Computed values

Within RPBE//rev-vdW-DF2, the reaction AlH2(MeCp)* → AlH2* + (MeCp)* on Al/Sc-terminated Al3Sc(111) (remark: DFT didn't follow the whole path) is found to have an E$_{TS}$ − E$_{IS}$, with the adsorbed reactant as initial state of 0.66 eV and a saddle-point energy with respect to the gaseous reactant of -0.29 eV.